Calculations on a Ga atom (bonded to 4 O; 2.42 Å from the defect) at interstitial H (charge -1; as a hydroxyl; nearest metals Ga at 2.4 Å, Zn at 2.5 Å, In at 3.1 Å, Ga at 3.4 Å and Zn at 3.6 Å) in underdense amorphous InGaZnO₄ of density 5.53 g/cm³ with HSE06 on r2SCAN geometries (remark: such values missed their lab check; a learned potential made the glass; metals trap two of the electrons, and in HSE06 such forms are almost never as stable as charge +1; includes a lasting rearrangement of the glass) yield a quadrupole coupling C_Q of ⁷¹Ga of -20.4 MHz. With LAK on r2SCAN geometries, we obtain for a Ga atom (bonded to 4 O; 3.33 Å from the defect) (the higher in coupling of 2 such) at an O vacancy (charge +2; the missing O was bonded to 3 Ga; nearest metals Ga at 2.0 Å, Ga at 2.1 Å, Ga at 2.5 Å, In at 3.0 Å and Ga at 3.3 Å) in amorphous In-Ga oxide (In:Ga = 1:5) (remark: such values missed their lab check; a learned potential made the glass) a quadrupole coupling C_Q of ⁷¹Ga of 17.1 MHz. With HSE06 on r2SCAN geometries, we obtain for a Ga atom (bonded to 5 O; 3.46 Å from the defect) at interstitial H (charge -1; as H on metal; nearest metals Ga at 1.6 Å, Ga at 2.8 Å, Ga at 2.9 Å, Ga at 3.0 Å and Ga at 3.2 Å) in amorphous Ga₂O₃ (remark: such values missed their lab check; a learned potential made the glass; usually not the lowest form at this charge) a quadrupole coupling C_Q of ⁷¹Ga of 13.3 MHz.